According to r2SCAN, Li13In3 in Fd-3m has a permittivity at 633 nm (ε1) of -13 and a permittivity at 633 nm (ε2) of 4.9.